Simulation summary

RhPd (P4/mmm) by HSE → calculated bandgap energy 0.00 eV